Simulation summary

r2SCAN meta-GGA run on YRe₂SiC [Cmcm] finished: formation enthalpy = -0.54 eV/atom
r2SCAN meta-GGA run on Zn₂NBr [Pna2₁] finished: formation enthalpy = -0.52 eV/atom
r2SCAN meta-GGA run on Mg₂SiO₄ [Cmc2₁] finished: formation enthalpy = -2.87 eV/atom [lab value: Mg2SiO4 (forsterite, Pnma): formation enthalpy = -2178 kJ/mol, or -3.225 eV/atom (298 K)]
HSE06 hybrid DFT run on ordered CuInTe₁.₅S₀.₅ [C2] finished: formation enthalpy = -0.46 eV/atom